MACE-MPA-0 (machine-learned potential) run on In₃ScO₆ [No. 146] finished: E_f = -2.2 eV/atom
DFT (PBE) run on Rb₄VS₄ [No. 215], +2% biaxial strain in the (110) plane finished: magnetic moment per atom = 0.1 μB per atom
DFT (PBE) run on K₃Bi₂ [No. 15] finished: DOS near E_F (about ±0.2 eV) = 0.788 states/eV per atom
r2SCAN meta-GGA run on SnPbSi4Ge6 [Pm] finished: smallest first-neighbour distance of germanium = 2.403 Å, distance from Ge to its farthest first-shell neighbor = 2.711 Å
DFT (PBEsol) run on Co₂PdNi [No. 166], -1% biaxial strain in the (0001) plane finished: calculated E_gap = 0.0 eV
MACE-MPA-0 (machine-learned potential) run on Sr₂RhO₂S₂ [No. 139] finished: E_f = -1.6 eV/atom
DFT (PBEsol) run on Cu₂GaAlO₄ [No. 10], on the lattice of Cu2InAlO4 (remark: without LO-TO splitting) finished: ω_max(Γ) = 656 cm^-1
GW (G0W0 from PBE) run on InGaZnO₄ [No. 160] finished: calculated minimum direct band gap = 2.827 eV; vs observed: InGaZnO4 (R-3m): band gap = 3.5 eV (single crystal)
DFT (PBE) run on Cd₂AsCl [No. 156], -3.6% biaxial strain in the (0001) plane finished: strain component in the direction normal to (0001) = 3.678 %
r2SCAN meta-GGA run on BaCdMn₂O₆ [No. 187] finished: magnetic moment per atom = 0.6 μB per atom
PET-MAD-S 1.6 (machine-learned potential) run on NbTi3O8 [C2/m], +2.4% biaxial strain in the (001) plane finished: E_strain = 10.28 meV per atom, average in-plane stress (tensile positive) = 6.582 GPa
DFT (PBE) run on beta-GaAlO3 [C2/m] finished: E_f = -2.4 eV/atom